With PBE, we obtain for Cs2AgBiI6 (space group Fm-3m) a density of 4.86 g/cm^3, a decomposition energy (negative if stable) of 30 meV atom⁻¹ and a cohesive energy E_c of 2.31 eV/atom. With r²SCAN, we obtain for NaCdF3 (space group R3c) a magnetic moment per atom of 0.00 μ_B/atom.